Mn3Au4 [I4/mmm], (110) surface, 4.7 Å film by r²SCAN (remark: not the ground state) -> net magnetic moment μ 2.0 μ_B/atom
KAg3ZrSeS3 [R3m] by r²SCAN -> calculated band-gap energy 1.7 eV
Ca3Cu4Ni4 [I-42m], iron on the copper site, on 1 of 12 sublattice sites by r²SCAN -> unit-cell parameter a 7.210 Å, c-axis length 7.205 Å, mean dopant–neighbour distance over the 4 closest atoms 2.296 Å, change in average atomic volume 0.409 %
A15 Cr3Rh, nickel on the chromium site, on 1 of 24 sublattice sites by MACE-MPA-0 (machine-learned potential) -> substitutional energy -0.2 eV